Computed values

trigonal In2Al4N3As3 (P3m1, #156) / r²SCAN+D3(BJ) / DOS near E_F (about ±0.4 eV) 0.049 states/eV per atom
PtAg3 (Pm-3m) / DFT (r2SCAN) / DOS near E_F (about ±0.4 eV) 0.275 states/eV per atom / frequency of the highest optical mode at Γ in the computed cell 186.4 cm^-1
MgRuAl (Pmmm) / N12 / DOS near E_F (about ±0.4 eV) 0.513 states/eV per atom / spin polarisation near the Fermi level -2.35 % / largest on-site spin moment 0.135 μB
InBi (F-43m) / SCAN / DOS near E_F (about ±0.4 eV) 0.129 states/eV per atom
tetragonal Ta3Ni2 (I4/mmm, #139) / optB86b-vdW / DOS near E_F (about ±0.4 eV) 0.795 states/eV per atom
cubic Y3GaN (Pm-3m, #221) / DFT-PBEsol / DOS near E_F (about ±0.4 eV) 0.368 states/eV per atom
Ti6InGaN2 (Fm-3m) / DFT-PBEsol / DOS near E_F (about ±0.4 eV) 1.077 states/eV per atom / G_VRH 30.14 GPa / isotropic Young's modulus in the Voigt–Reuss–Hill (VRH) scheme 85.45 GPa / frequency of the highest optical mode at Γ in the computed cell 632.7 cm^-1 / Voigt-Reuss-Hill Poisson ratio ν_VRH 0.418 / speed of sound (longitudinal, polycrystalline) 5.968 km/s
tetragonal Ta3VPt4 (I4/mmm, #139) / DFT-PBEsol / DOS near E_F (about ±0.4 eV) 0.660 states/eV per atom / G_VRH 136.5 GPa / isotropic Young's modulus in the Voigt–Reuss–Hill (VRH) scheme 350.5 GPa / frequency of the highest optical mode at Γ in the computed cell 237.5 cm^-1 / energy relative to the composition-weighted average of VPt and TaPt in their P4/mmm forms 8.551 meV per atom / Voigt-Reuss-Hill Poisson ratio ν_VRH 0.284
Ba4Pt2ZnCuSb4 (Imm2), -3% uniaxial strain along [001], other dimensions held / r²SCAN+D3(BJ)-ATM / DOS near E_F (about ±0.4 eV) 0.231 states/eV per atom / energy difference ΔE with respect to the unstrained lattice 10.42 meV per atom / tension-positive uniaxial stress -3.887 GPa
orthorhombic ScCo2CSi (Fmm2, #42) / hybrid DFT (HSE06) / DOS near E_F (about ±0.4 eV) 0.256 states/eV per atom / frequency of the highest optical mode at Γ in the computed cell 560.7 cm^-1
Hf3ZrV4Sn4 (Amm2) / AM05 / DOS near E_F (about ±0.4 eV) 0.720 states/eV per atom
Sn5GeSi3C3 (P31m) / PBEsol+D3 / DOS near E_F (about ±0.4 eV) 0.237 states/eV per atom
trigonal ordered W1.5Mo1.5AlC2 (P-3m1, #164) / r²SCAN+SOC / DOS near E_F (about ±0.4 eV) 0.660 states/eV per atom
orthorhombic CuAsTe (Pnma, #62) / DFT-PBEsol / DOS near E_F (about ±0.4 eV) 0.208 states/eV per atom
Nb3CuAg (I4mm) / MS1 / DOS near E_F (about ±0.4 eV) 0.598 states/eV per atom
tetragonal IrPt4 (I4/m, #87) / hybrid DFT (HSE06) / DOS near E_F (about ±0.4 eV) 1.000 states/eV per atom
orthorhombic VNi2 (Cmcm, #63), on the lattice of NbNi2 / DFT-PBEsol / DOS near E_F (about ±0.4 eV) 0.988 states/eV per atom / frequency of the highest optical mode at Γ in the computed cell 221.2 cm^-1
rhombohedral Sr2LaAl9 (R-3m, #166), on the lattice of Ca2LaAl9 / OFR2 / DOS near E_F (about ±0.4 eV) 0.448 states/eV per atom
orthorhombic Ru3WO8 (Immm, #71) / DFT (LDA) / DOS near E_F (about ±0.4 eV) 0.506 states/eV per atom
monoclinic YSc5Se3S3 (Cm, #8) / DFT (r2SCAN) / DOS near E_F (about ±0.4 eV) 0.320 states/eV per atom / frequency of the highest optical mode at Γ in the computed cell 354.6 cm^-1 / energy relative to the composition-weighted average of Sc2SeS and Y2SeS in their R3m forms 20.23 meV per atom
tetragonal MnAl2 (P4/mmm, #123) / r²SCAN-L / DOS near E_F (about ±0.4 eV) 0.517 states/eV per atom / spin polarisation near the Fermi level -19.40 % / largest on-site spin moment 1.761 μB
orthorhombic AgAu (Pmma, #51) / HSEsol / DOS near E_F (about ±0.4 eV) 0.237 states/eV per atom / frequency of the highest optical mode at Γ in the computed cell 171.1 cm^-1
tetragonal Ti8Mo2NiPt (I4/mmm, #139), +1.5% biaxial strain in the (100) plane, other dimensions held / hybrid DFT (HSE06) / DOS near E_F (about ±0.4 eV) 1.019 states/eV per atom / energy difference ΔE with respect to the unstrained lattice 7.580 meV per atom / average in-plane stress (tensile positive) 4.920 GPa
trigonal Si2Te3 (P-31m, #162) / DFT (LDA) / DOS near E_F (about ±0.4 eV) 0.282 states/eV per atom / G_VRH 14.75 GPa / isotropic Young's modulus in the Voigt–Reuss–Hill (VRH) scheme 38.83 GPa / single-crystal elastic constant C11 90.32 GPa / single-crystal elastic constant C12 35.65 GPa / single-crystal elastic constant C13 17.14 GPa
monoclinic CoPtAl2 (P21, #4) / DFT-PBEsol / DOS near E_F (about ±0.4 eV) 0.634 states/eV per atom / spin polarisation near the Fermi level -24.06 % / G_VRH 75.58 GPa / isotropic Young's modulus in the Voigt–Reuss–Hill (VRH) scheme 198.9 GPa / frequency of the highest optical mode at Γ in the computed cell 393.4 cm^-1 / largest on-site spin moment 0.564 μB
trigonal Nb3Sn2S5Se5 (P3m1, #156) / r²SCAN+rVV10 / DOS near E_F (about ±0.4 eV) 0.383 states/eV per atom
tetragonal ordered BaSr0.5Ca3.5Cd (I4mm, #107) / hybrid DFT (HSE06) / DOS near E_F (about ±0.4 eV) 0.856 states/eV per atom
δ′-NbN (P63/mmc) / AM05 / DOS near E_F (about ±0.4 eV) 0.220 states/eV per atom
half-Heusler ErPdBi / HSE03 (remark: doubtful) / DOS near E_F (about ±0.4 eV) 0.062 states/eV per atom / spin polarisation near the Fermi level 14.67 %
triclinic YLuB2 (P-1, #2) / r²SCAN+D3(BJ) / DOS near E_F (about ±0.4 eV) 0.569 states/eV per atom / energy relative to the composition-weighted average of YB and LuB in their Cmcm forms 6.396 meV per atom
La4NiPt3Si4 (C2) / DFT-PBEsol / DOS near E_F (about ±0.4 eV) 0.705 states/eV per atom / G_VRH 36.91 GPa / isotropic Young's modulus in the Voigt–Reuss–Hill (VRH) scheme 99.90 GPa / frequency of the highest optical mode at Γ in the computed cell 341.4 cm^-1 / energy relative to the composition-weighted average of LaNiSi and LaPtSi in their I41md forms -0.043 meV per atom / Voigt-Reuss-Hill Poisson ratio ν_VRH 0.353
tetragonal CaY2Cu2Au (I4mm, #107) / DFT-PBEsol / DOS near E_F (about ±0.4 eV) 0.643 states/eV per atom / G_VRH 31.53 GPa / isotropic Young's modulus in the Voigt–Reuss–Hill (VRH) scheme 81.76 GPa / single-crystal elastic constant C11 115.8 GPa / single-crystal elastic constant C12 36.99 GPa / single-crystal elastic constant C13 46.62 GPa